{"formula": "KCuPtSe5", "sg": "P21/m", "xc": "r²SCAN+rVV10", "volume [Å³ per atom]": 24}
{"formula": "Sc₂TiO₅", "sg": "Cmc2₁", "xc": "derived from HSE06, and from the study of self-trapping (r²SCAN, with the carrier's self-interaction removed), with any spin-orbit correction", "calculated band gap, with any spin-orbit shift, less the depth of the self-trapped electron's level [eV]": 3.60}
{"formula": "SrAlSiN3", "sg": "P21", "case": "(101) surface", "xc": "r²SCAN", "surface energy [J/m²]": 1.6}
{"formula": "CeMn₂Ge₄O₁₂", "sg": "P4/nbm", "case": "Mg interstitial (Mgᵢ)", "xc": "r²SCAN+U", "remark": "with one Mn atom pushed out of its site, may include the filling of a band, with the framework broken", "binding energy of one added Mg atom [eV]": 3.68}